Calculated properties

Crystal; Functional; Remark; Result
SiI3 adsorbed on Mo(111); rev-vdW-DF2; some starts fell apart, so it may be short-lived; "nearest surface Mo distance from adsorbate I 2.83 Å; nearest surface Mo distance from adsorbate Si 2.36 Å; longest I-Si bond length in the adsorbate 2.73 Å"
SiHI2/MoSi2(110) (tetragonal phase, Mo/Si-terminated); rev-vdW-DF2; some starts fell apart, so it may be short-lived; "nearest surface Mo distance from adsorbate I 2.88 Å; nearest surface Mo distance from adsorbate Si 2.47 Å; minimum Si-Si bond length between adsorbate and surface 2.82 Å; longest I-Si bond length in the adsorbate 2.81 Å; intra-adsorbate Si–H bond length 1.51 Å"